Simulation summary

formula; symmetry; system; theory; remark; result
hexagonal La2O3; P-3m1; Sn on La's site, net spin 0 μB at charge -1 and 1 μB at charge -2, in a metastable form at charge -1; HISS; "one charge is never the lowest (negative U); one vibration describes it poorly; such values missed their lab check"; "Huang–Rhys S of the final charge state -1 after a vertical transition at the geometry of charge state -2 81; effective harmonic phonon energy of the q = -1 potential energy curve in the -1/-2 configuration coordinate diagram 23 meV; effective harmonic phonon energy of the q = -2 potential energy curve in the -1/-2 configuration coordinate diagram 14 meV"
IGZO (InGaZnO4); P2/m; O_i–Ga_Zn complex, ordered-cation model, N↑ − N↓ equivalent to 0 μB at q = +1 and 1 μB at q = 0, q = +1 not in its lowest-energy configuration but a metastable one; HISS; "a lower electronic state was found; one charge is never the lowest (negative U); the pair isn't bound at some charges; one vibration describes it poorly; such values missed their lab check"; "Huang–Rhys S of the final charge state +1 after a vertical transition at the geometry of charge state 0 92; effective harmonic phonon energy of the q = +1 potential energy curve in the +1/0 configuration coordinate diagram 36 meV; effective harmonic phonon energy of the q = 0 potential energy curve in the +1/0 configuration coordinate diagram 33 meV"
gallium(III) arsenide (GaAs); -; Va_As–Zn_Ga complex, N↑ − N↓ equivalent to 1 μB at q = +1 and 0 μB at q = 0, higher-lying local minimum at q = 0; HISS; "one charge is never the lowest (negative U); one vibration describes it poorly; from an extrapolated curve; such values missed their lab check"; Huang–Rhys S of the final charge state +1 after a vertical transition at the geometry of charge state 0 81
alpha-Al2O3; R-3c; Si on Al's site next to interstitial H, net spin 0 μB at charge +2 and 1 μB at charge +1; DFT-r2SCAN; "it has rearranged away from the named sites; one charge is never the lowest (negative U); the pair isn't bound at some charges; one vibration describes it poorly; from an extrapolated curve; such values missed their lab check"; Huang–Rhys S of the final charge state +1 after a vertical transition at the geometry of charge state +2 55
bixbyite indium sesquioxide; -; point defect N_O, spin magnetic moments of 0 and 1 μB in charge states +1 and 0, respectively; DFT-HSE06; "one charge is never the lowest (negative U); a lower electronic state was found; one vibration describes it poorly; from an extrapolated curve; such values missed their lab check"; Huang–Rhys S of the final charge state 0 after a vertical transition at the geometry of charge state +1 100
beta-gallia; -; Va_Ga–S_O complex, Ga site: 4-fold O coordination, mean distance 1.84 Å, O site: 3-fold Ga coordination, mean distance 1.91 Å, net moment 0 μB (q = -1) and 1 μB (q = -2), metastable geometry for q = -1; DFT-r2SCAN; "the same atoms are lower as another defect; a lower electronic state was found; one charge is never the lowest (negative U); one vibration describes it poorly; such values missed their lab check"; "Huang–Rhys S of the final charge state -1 after a vertical transition at the geometry of charge state -2 23; effective harmonic phonon energy of the q = -1 potential energy curve in the -1/-2 configuration coordinate diagram 60 meV; effective harmonic phonon energy of the q = -2 potential energy curve in the -1/-2 configuration coordinate diagram 38 meV"
m-hafnium dioxide; -; Va_O–N_O complex, 3-fold Hf-coordinated O site (mean distance 2.08 Å) and 3-fold Hf-coordinated O site (mean distance 2.08 Å), total magnetic moment 0 μB for q = +3 and 1 μB for q = +2, metastable configuration for q = +3; DFT-r2SCAN; "one charge is never the lowest (negative U); one vibration describes it poorly; from an extrapolated curve; such values missed their lab check"; Huang–Rhys S of the final charge state +3 after a vertical transition at the geometry of charge state +2 26
α-quartz silicon dioxide; P3221; point defect B_i, spin magnetic moments of 0 and 1 μB in charge states +3 and +2, respectively; DFT-HSE06; "one charge is never the lowest (negative U); an unsure charge correction; one vibration describes it poorly; such values missed their lab check"; "Huang–Rhys S of the final charge state +3 after a vertical transition at the geometry of charge state +2 52; effective harmonic phonon energy of the q = +3 potential energy curve in the +3/+2 configuration coordinate diagram 65 meV; effective harmonic phonon energy of the q = +2 potential energy curve in the +3/+2 configuration coordinate diagram 46 meV"
4H-SiC; P63mc; Ge on Si's site next to interstitial H, on the quasi-cubic site of Si, net spin 0 μB at charge +1 and 1 μB at charge 0, in a metastable form at charge +1; DD-r2SCAN; "one charge is never the lowest (negative U); one vibration describes it poorly; from an extrapolated curve; such values missed their lab check"; Huang–Rhys S of the final charge state 0 after a vertical transition at the geometry of charge state +1 22
cubic boron arsenide; F-43m; point defect Sc_B, spin magnetic moments of 1 and 0 μB in charge states +1 and 0, respectively; HISS; "it has rearranged away from the named sites; one vibration describes it poorly; from an extrapolated curve; such values missed their lab check"; Huang–Rhys S of the final charge state +1 after a vertical transition at the geometry of charge state 0 33
rhombohedral LaAlO3; R-3c; N on O's site, net spin 0 μB at charge +3 and 1 μB at charge +2, in a metastable form at charge +3; HISS; "a lower electronic state was found; one charge is never the lowest (negative U); one vibration describes it poorly; from an extrapolated curve; such values missed their lab check"; Huang–Rhys S of the final charge state +2 after a vertical transition at the geometry of charge state +3 160
beta-silicon nitride; -; H_i–C_N complex, 3-coordinate N site, mean N–Si bond length 1.74 Å, spin-only moments 1 μB (charge -1) and 0 μB (charge -2), charge -1 in a higher-lying local minimum; HISS; "one charge is never the lowest (negative U); the pair isn't bound at some charges; one vibration describes it poorly; such values missed their lab check"; "Huang–Rhys S of the final charge state -1 after a vertical transition at the geometry of charge state -2 7.5; effective harmonic phonon energy of the q = -1 potential energy curve in the -1/-2 configuration coordinate diagram 224 meV; Huang–Rhys S of the final charge state -2 after a vertical transition at the geometry of charge state -1 22; effective harmonic phonon energy of the q = -2 potential energy curve in the -1/-2 configuration coordinate diagram 164 meV; photoluminescence linewidth at 0 K for recombination of a valence-band hole with the defect in charge state -2 0.53 eV"